formula & symmetry & functional & result \\
\hline
La$_3$Y$_5$Se$_8$ & R-3m & r2SCAN+rVV10 & nearest-neighbour bond length d(Y–Se) 2.86 angstrom; nearest-neighbour bond length d(La–Se) 3.01 angstrom \\
Tl$_4$Pa$_3$NbO$_{12}$ & Im-3m & r2SCAN meta-GGA & nearest-neighbour bond length d(Nb–O) 2.04 angstrom; nearest-neighbour bond length d(Pa–O) 2.15 angstrom; nearest-neighbour bond length d(Tl–O) 3.04 angstrom \\
La$_3$Ge$_2$S$_8$I & C2/c & r2SCAN+rVV10 & nearest-neighbour bond length d(Ge–S) 2.19 angstrom; nearest-neighbour bond length d(La–S) 2.93 angstrom; nearest-neighbour bond length d(La–I) 3.33 angstrom \\
Nd(SH)$_2$Cl & P2$_1$/m & r2SCAN meta-GGA & nearest-neighbour bond length d(H–S) 1.34 angstrom; nearest-neighbour bond length d(Nd–Cl) 2.95 angstrom \\
Cu$_3$(PO$_4$)$_2$ & P2$_1$/c & r2SCAN+U & nearest-neighbour bond length d(P–O) 1.51 angstrom; nearest-neighbour bond length d(Cu–O) 1.90 angstrom \\
Pd5AlGe & P4/mmm & r2SCAN meta-GGA & nearest-neighbour bond length d(Pd–Ge) 2.50 angstrom; nearest-neighbour bond length d(Pd–Al) 2.73 angstrom; minimum Pd–Pd interatomic distance 2.73 angstrom \\
Sc3MgN & Cm & r2SCAN meta-GGA & nearest-neighbour bond length d(Sc–N) 2.20 angstrom; nearest-neighbour bond length d(Sc–Mg) 3.19 angstrom \\
VPd & P4/mmm & r2SCAN meta-GGA & nearest-neighbour bond length d(V–Pd) 2.74 angstrom \\
ScRhPdCu & Pmmm & r2SCAN meta-GGA & nearest-neighbour bond length d(Pd–Cu) 2.68 angstrom; nearest-neighbour bond length d(Sc–Rh) 2.68 angstrom \\
CaFeCoAs2 & I-4m2 & r2SCAN meta-GGA & nearest-neighbour bond length d(Co–As) 2.36 angstrom; nearest-neighbour bond length d(Fe–As) 2.36 angstrom; nearest-neighbour bond length d(Ca–As) 3.18 angstrom \\
Ag$_2$MnI$_4$ & P-42m & r2SCAN+U+rVV10 & nearest-neighbour bond length d(Mn–I) 2.77 angstrom; nearest-neighbour bond length d(Ag–I) 2.83 angstrom \\
YRe$_4$B$_4$ & P4$_2$/nmc & r2SCAN meta-GGA & minimum B–B interatomic distance 1.81 angstrom; nearest-neighbour bond length d(Re–B) 2.20 angstrom; nearest-neighbour bond length d(Y–B) 3.02 angstrom \\
HfCuAl$_5$ & P4/mmm & r2SCAN meta-GGA & nearest-neighbour bond length d(Cu–Al) 2.48 angstrom; minimum Al–Al interatomic distance 2.74 angstrom; nearest-neighbour bond length d(Hf–Al) 2.87 angstrom \\
SrCaMnO$_4$ & I4mm & r2SCAN+U & nearest-neighbour bond length d(Mn–O) 1.87 angstrom; nearest-neighbour bond length d(Ca–O) 2.39 angstrom; nearest-neighbour bond length d(Sr–O) 2.39 angstrom \\
Cs$_3$Ca$_2$InCl$_9$ & P-3m1 & r2SCAN+rVV10 & nearest-neighbour bond length d(Ca–Cl) 2.68 angstrom; nearest-neighbour bond length d(In–Cl) 2.71 angstrom; nearest-neighbour bond length d(Cs–Cl) 3.79 angstrom \\
ZrTi$_2$Ni$_2$Pd$_2$As$_4$ & Pm & r2SCAN meta-GGA & nearest-neighbour bond length d(Ni–As) 2.32 angstrom; nearest-neighbour bond length d(Pd–As) 2.44 angstrom; nearest-neighbour bond length d(Ti–As) 2.55 angstrom; nearest-neighbour bond length d(Zr–As) 2.70 angstrom \\
Pd$_5$InBi$_2$ & I4/mmm & r2SCAN meta-GGA & nearest-neighbour bond length d(Pd–In) 2.79 angstrom; minimum Pd–Pd interatomic distance 2.79 angstrom; nearest-neighbour bond length d(Pd–Bi) 2.85 angstrom \\
Sr$_3$Sb$_2$ & Pnma & r2SCAN+rVV10 & nearest-neighbour bond length d(Sr–Sb) 3.25 angstrom \\
Ca3Tl & Fm-3m & r2SCAN meta-GGA & minimum Ca–Ca interatomic distance 3.49 angstrom; nearest-neighbour bond length d(Ca–Tl) 3.49 angstrom \\
ScPd$_7$Ge$_2$ & I4/mmm & r2SCAN meta-GGA & nearest-neighbour bond length d(Pd–Ge) 2.48 angstrom; minimum Pd–Pd interatomic distance 2.83 angstrom; nearest-neighbour bond length d(Sc–Pd) 2.83 angstrom \\
CmHP$_4$O$_{12}$ & P-1 & r2SCAN meta-GGA & nearest-neighbour bond length d(H–O) 1.00 angstrom; nearest-neighbour bond length d(P–O) 1.47 angstrom; closest curium–oxygen separation 2.35 angstrom \\
V$_2$Ni$_9$Sn & P4/mmm & r2SCAN meta-GGA & nearest-neighbour bond length d(V–Ni) 2.44 angstrom; minimum Ni–Ni interatomic distance 2.47 angstrom; nearest-neighbour bond length d(Ni–Sn) 2.53 angstrom \\
Gd4Al4O11 & P1 & r2SCAN meta-GGA & nearest-neighbour bond length d(Al–O) 1.89 angstrom; nearest-neighbour bond length d(Gd–O) 2.29 angstrom \\
Ac$_4$O$_2$Se$_3$F$_2$ & P-3m1 & r2SCAN meta-GGA & nearest-neighbour bond length d(Ac–O) 2.46 angstrom; nearest-neighbour bond length d(Ac–F) 2.50 angstrom; nearest-neighbour bond length d(Ac–Se) 3.26 angstrom \\